Calculated properties

crystal  symmetry  functional  remark  BiSbTe3–BiSbSe3 mixing energy (C2/m endmembers as reference) [meV per atom]
Bi4Sb4Te5Se7  P2/m  MACE-MPA-0 (machine-learned potential)  doubtful: it includes the strain energy of another functional's geometry  -2.066